Simulation summary

| compound | symmetry | system | method | work function [eV] |
|---|---|---|---|---|
| Ag3Cu7 | #99 | (110)-oriented surface, film 7.7 angstroms in thickness | r2SCAN+SOC | 4.43 |
| Ta2WTiC4 | - | film with its surfaces parallel to the (100) planes, thickness ~9 Å, Zr replacing the outermost Ti atoms | MS-B86bl | 3.16 |